Calculated properties

r2SCAN molecular dynamics run on hydroxylated monoclinic HfO2(-111), with 2.3 terminal OH, 2.3 bridging OH and 2.3 H2O per nm², one impact of a neutral 50 eV Ar atom, normal impact, in-plane distance from the aim point 1.16 Å for H (height 0.2 Å) and 1.18 Å for O (depth 0.3 Å), sample at 0 K, depths referenced to the topmost host atom, negative outward (remark: the total energy wasn't well conserved; one trajectory, not a mean) finished: substrate kinetic energy Ek at 28 fs = 10.53 eV, substrate kinetic energy Ek at 34.3 fs = 8.88 eV, substrate kinetic energy Ek at 43.5 fs = 17.15 eV, substrate kinetic energy Ek at 68.4 fs = 19.18 eV, substrate kinetic energy Ek at 108.6 fs = 12.50 eV, substrate kinetic energy Ek at 137.6 fs = 16.68 eV